We ran PET-OMAD-S (machine-learned potential) on ZrAl2 (zirconium dialuminide) (Fddd) and found that its lowest q = 0 optical phonon frequency ν_opt (minus sign if imaginary) is 25.91 cm⁻¹.

When CuInS2 (copper indium sulfide) (Pmn21) is calculated with DFT-PBE, the lowest q = 0 optical phonon frequency ν_opt (minus sign if imaginary) is 53.76 cm⁻¹.

We ran SevenNet-l3i5 (machine-learned potential) on CdGa2SnO6 (P-6m2) and found that its lowest q = 0 optical phonon frequency ν_opt (minus sign if imaginary) is -186.4 cm⁻¹.

We ran PET-OMAD-S (machine-learned potential) on HgCdSTe (P3m1) (+1.5% strain along [11-20], no Poisson relaxation) and found that its lowest q = 0 optical phonon frequency ν_opt (minus sign if imaginary) is 20.90 cm⁻¹.

We ran MACE-MPA-0 (machine-learned potential) on Ni3Ag3Sn2 (Pmm2) and found that its lowest q = 0 optical phonon frequency ν_opt (minus sign if imaginary) is 55.84 cm⁻¹.

When IrAl2 (P4/mmm) is calculated with DFT-PBE, the lowest q = 0 optical phonon frequency ν_opt (minus sign if imaginary) is 185.9 cm⁻¹.

We ran DFT (LDA) on Sc2Se2Te (R3m) ((0001) biaxial strain, ε = -1.5%) and found that its lowest q = 0 optical phonon frequency ν_opt (minus sign if imaginary) is 66.22 cm⁻¹.

When RuSi2 (Fm-3m) (fixed CoSi2 cell) is calculated with SevenNet-0 (machine-learned potential), the lowest q = 0 optical phonon frequency ν_opt (minus sign if imaginary) is 318.9 cm⁻¹.